the reaction Me-amd* + H2O2* → HMe-amd* + OOH* on Ir(111), HMe-amd: N,N'-dimethylacetamidine, Me-amd: N,N'-dimethylacetamidinate
functional: rev-vdW-DF2
remark: this method missed its lab check; the top lies below the separated reactants or products
activation barrier from the separately adsorbed reactants: 0.05 eV